At the r²SCAN level, SnInLa2 (P4/mmm) shows a crystallographic density Dx of 6.939 g cm⁻³, a ⟨dNN⟩ of 3.304 Å, an a of 4.228 Å, a unit cell dimension c of 6.845 Å and a Sn-site bond length averaged over the 8 nearest neighbours of 3.391 Å. According to r²SCAN, Ag5PdSn2 (I4/mmm) has a crystallographic density Dx of 10.03 g cm⁻³, a ⟨dNN⟩ of 2.915 Å, an a of 5.829 Å, a unit cell dimension c of 8.602 Å, a Pd–neighbour distance averaged over the 12 closest atoms of 2.957 Å and an Ag–neighbour distance averaged over the 12 closest atoms of 2.957 Å. At the r²SCAN+D3(BJ) level, Tl2Ga2S3Se (R3m) shows a crystallographic density Dx of 5.927 g cm⁻³, a ⟨dNN⟩ of 2.495 Å, an a of 3.818 Å, a unit cell dimension c of 48.17 Å and a Tl-site bond length averaged over the 4 nearest neighbours of 2.630 Å. At the r²SCAN level, Mg3BaTe4 (Pm-3m) shows a crystallographic density Dx of 4.671 g cm⁻³, a ⟨dNN⟩ of 3.176 Å, an a of 6.351 Å and a Mg-site bond length averaged over the 6 nearest neighbours of 3.176 Å. According to r²SCAN, Cd3BeS2Te2 (Cm) has a crystallographic density Dx of 5.212 g cm⁻³, a ⟨dNN⟩ of 2.429 Å, an a of 13.93 Å, a unit cell dimension b of 4.187 Å, a unit cell dimension c of 7.398 Å and an angle β between the conventional lattice vectors a and c of 100.7 °. According to r²SCAN, AlV2C (R-3m) has a crystallographic density Dx of 4.843 g cm⁻³, a ⟨dNN⟩ of 2.198 Å, an a of 2.894 Å, a unit cell dimension c of 19.98 Å and a V-site bond length averaged over the 3 nearest neighbours of 2.002 Å. When AlV2C (MAX phase, P63/mmc) is measured, the density is 4.87 g/cm³ (single crystal, theoretical density from lattice constants). According to r²SCAN, InMgF6 (Fm-3m) has a crystallographic density Dx of 3.211 g cm⁻³, a ⟨dNN⟩ of 1.975 Å, an a of 8.060 Å and a Mg-site bond length averaged over the 6 nearest neighbours of 1.961 Å. At the r²SCAN level, YCaS2 (P4/mmm) shows a crystallographic density Dx of 3.675 g cm⁻³, a ⟨dNN⟩ of 2.793 Å, an a of 3.953 Å, a unit cell dimension c of 5.585 Å and an Y-site bond length averaged over the 6 nearest neighbours of 2.794 Å. At the r²SCAN level, Y4GaInN6 (Cm) shows a crystallographic density Dx of 5.444 g cm⁻³, a ⟨dNN⟩ of 2.154 Å, an a of 11.93 Å, a unit cell dimension b of 3.800 Å, a unit cell dimension c of 8.404 Å and an angle β between the conventional lattice vectors a and c of 92.12 °. According to r²SCAN, Al3Ga2P5 (C2) has a crystallographic density Dx of 3.056 g cm⁻³, a ⟨dNN⟩ of 2.365 Å, an a of 12.22 Å, a unit cell dimension b of 5.464 Å, a unit cell dimension c of 8.638 Å and an angle β between the conventional lattice vectors a and c of 135.0 °. According to GGA-PBEsol, Bi2Ca3 (P-3m1) has a crystallographic density Dx of 5.292 g cm⁻³, a ⟨dNN⟩ of 3.203 Å, an a of 5.309 Å, a unit cell dimension c of 6.919 Å and an avg. 1NN shell distance (Ca site) of 3.595 Å. According to r²SCAN, Zn2HgCdSe4 (P3m1) has a crystallographic density Dx of 6.098 g cm⁻³, a ⟨dNN⟩ of 2.527 Å, an a of 4.156 Å, a unit cell dimension c of 13.83 Å and a Se-site bond length averaged over the 4 nearest neighbours of 2.565 Å. At the r²SCAN level, Ga3PSb2 (P3m1) shows a crystallographic density Dx of 5.168 g cm⁻³, a ⟨dNN⟩ of 2.504 Å, an a of 4.183 Å, a unit cell dimension c of 10.26 Å and a Sb-site bond length averaged over the 4 nearest neighbours of 2.610 Å. At the r²SCAN level, K2TlAsBr6 (R3) shows a crystallographic density Dx of 3.827 g cm⁻³, a ⟨dNN⟩ of 2.848 Å, an a of 7.933 Å, a unit cell dimension c of 19.99 Å and an avg. 1NN shell distance (Br site) of 2.670 Å. According to r²SCAN+rVV10, ZrTi2S2Se4 (C2/m) has a crystallographic density Dx of 4.668 g cm⁻³, a ⟨dNN⟩ of 2.509 Å, an a of 13.66 Å, a unit cell dimension b of 3.590 Å, a unit cell dimension c of 8.589 Å and an angle β between the conventional lattice vectors a and c of 106.8 °. At the r²SCAN level, NaTlTe2 (R-3m) shows a crystallographic density Dx of 6.325 g cm⁻³, a ⟨dNN⟩ of 3.129 Å, an a of 4.368 Å, a unit cell dimension c of 23.00 Å and a Te-site bond length averaged over the 6 nearest neighbours of 3.169 Å.